Calculated properties

Q: What does PET-OMat-S (machine-learned potential) give for MoMnAs (space group P-43m) (+0.75% [110] uniaxial strain)?
A: The volume is 15.7 Å³/atom.